Simulation summary

With DFT (r2SCAN), we obtain for Ta2NbW13 (Amm2) an average bond length from Nb to its 8 closest atoms of 2.776 Å. Calculations on a two-dimensional crystal of VZrHfS6 (R3) (1 layer) with HSE06+D3(BJ) (remark: doubtful) yield a calculated Eg of 0.81 eV. With r2SCAN+rVV10, we obtain for a neutral Al vacancy defect (site 5 of 5) in Al9NiMo2 (P1) (36-atom cell) (remark: doubtful: the average over energy may be far from the value at the Fermi level itself, and can even change the other way) a near-Fermi-level density of states (DOS, window half-width ≈ 0.4 eV) of 0.526 states/eV per atom. With SOGGA11, we obtain for a neutral O vacancy defect in Cu7LaO12 (Im-3) (40-atom cell, from the pure elements) (remark: doubtful: it includes the strain energy of another functional's geometry) a formation energy E_f of 0.12 eV. Calculations on Pd2Sc2Ge3 (Cmcm) with PET-MAD-S 1.6 (machine-learned potential) yield an isotropic shear modulus μ (Hill approximation) of 39.14 GPa, a VRH-averaged elastic modulus E of 104.8 GPa, a Poisson's ratio (Hill) of 0.339, a polycrystalline longitudinal sound velocity of 4.781 km/s, a speed of sound (shear waves, polycrystal) of 2.358 km/s and a θD^el of 303.3 K. Calculations on a neutral Sb vacancy in AuSnSb2 (I-42d) (32-atom cell, from the pure elements) with DFT-PBEsol yield a formation energy E_f of 1.43 eV. With rVV10, we obtain for a Nb substitutional on vanadium (next to 6 Se) in V2Hf3Se9Te (P3m1) (1 in 6) a substitution energy E_sub of -0.61 eV. Calculations on SnPtU (P-62m) with PBEsol+D3(BJ)-ATM yield a near-Fermi-level density of states (DOS, window half-width ≈ 0.2 eV) of 2.283 states/eV per atom, a spin polarisation near the Fermi level of 70.65 % and a maximum site-projected spin moment of 2.144 μB.